Simulation summary

According to r2SCAN, Sn$_{5}$As$_{6}$ (space group P3m1) (spin-restricted) has an energy of formation of 0.01 eV/atom.

According to PBEsol, IrLaCs$_{3}$O$_{6}$ (space group R$\bar{3}$c) has a net moment of 0.00 μB/atom.